* tetragonal Ca3Cu2Sb2Sr in P-4m2: PBEsol bulk modulus K 43 GPa
* KRhSe2 in R3m: PBEsol bulk modulus K 58 GPa
* orthorhombic Cr2HfSi4Ti3 in Amm2: SevenNet-0 (machine-learned potential) bulk modulus K 166 GPa
* CuGeO3 in C2/m: rVV10 (remark: not the ground state) bulk modulus K 66 GPa [experiment: CuGeO3 (Pmma): bulk modulus 40 GPa]